First-principles data

Task: estimate the DFT (r2SCAN) result for Y2Mn5Co12 in R-3m, #166.
Answer: second-largest principal plasma energy ħω_p as a fraction of the largest 0.88, integrated solar absorptance A_sol of an optically flat surface 38 %, luminous transmittance in daylight (10 nm film) 19 %, plasmonic quality factor −ε1/ε2 at 633 nm 0.09, reflectance R at λ = 633 nm 59 % and reflectance contrast between polarisations at 633 nm 0 points

Task: estimate the r2SCAN+rVV10 result for LiYP4O12 in C2/c, #15.
Answer: V/N 12.2 Å³ per atom

Task: estimate the r2SCAN+U result for NiGaMo2O8 in P1.
Answer: V/N 10.6 Å³ per atom

Task: estimate the DFT (r2SCAN) result for ordered K0.5Na0.5MgSi2O5F in C2/m, #12.
Answer: lattice thermal conductivity along the most conductive direction at room temperature (BTE, r2SCAN) 11.50 W/mK

Task: estimate the Meep, on r2SCAN with the gap of HSE06 result for Ba2GdNbO6 double perovskite in I4/m, #87.
Answer: contrast for dense lines and spaces on the mask 99.9 % and two-pitch best-focus delta of the mask 11.4 nm

Task: estimate the DFT (r2SCAN) result for CrTiVTe4 in Cm, #8.
Answer: shear modulus 33 GPa and E-modulus 82 GPa

Task: estimate the DFT (r2SCAN) result for Ba2PdGa7 in P4mm, #99 (spin-orbit: if heavy).
Answer: phonon-limited resistivity at room temperature along the most conductive direction (r2SCAN, with any spin-orbit correction) 24.95 μΩ·cm, r2SCAN electrical resistivity anisotropy ratio (max/min, including any SOC correction) 2.13, Ziman resistivity ρe-ph at T = 77 K (r²SCAN plus SOC correction, if any) 5.89 μΩ·cm, (1/ρ)(dρ/dT) of the phonon-limited resistivity at room temperature in r2SCAN with any SOC correction 0.348 % per K, τ_Drude(300 K) 8.15 fs and plasma energy ħω_p (r2SCAN) 4.45 eV

Q: What does the Wannier-Mott model (on r2SCAN's masses and permittivity) give for Sr2GaTaO6 in I4/m, #87?
A: The excitonic binding energy EB from the Mott–Wannier model is 0.612 eV and the Wannier exciton Bohr radius aX is 2.8 Å.

Task: estimate the DFT (r2SCAN) result for PuGe3 in Pm-3m.
Answer: V/N 19.3 Å³ per atom

Q: What does hybrid DFT (HSE06) give for Bi2O2(SO4) in P21/c, #14?
A: The magnetic moment is 0.00 μB per atom.

Q: What does Boltzmann equation in r2SCAN+rVV10 give for Ba2CdSe3 in Pnma, #62?
A: The wave-like tunneling fraction of the lattice thermal conductivity at room temperature from the Boltzmann transport equation with r2SCAN is 9.91 %, the lattice thermal conductivity anisotropy κ_max/κ_min at room temperature (dispersion-corrected r2SCAN) is 1.79, the lattice thermal conductivity along the least conductive direction at room temperature (dispersion-corrected r2SCAN) is 1.08 W/mK, the r2SCAN+vdW average phonon linewidth-to-frequency ratio at room temperature is 1.8 % and the average lattice thermal conductivity at room temperature from the Boltzmann transport equation with r2SCAN is 1.42 W/mK.

Task: estimate the DFT (r2SCAN) result for the (100) facet of Pb2ZrS4 in Pbam, #55 (remark: perhaps lowered by a distortion).
Answer: surface energy γ 0.24 J/m²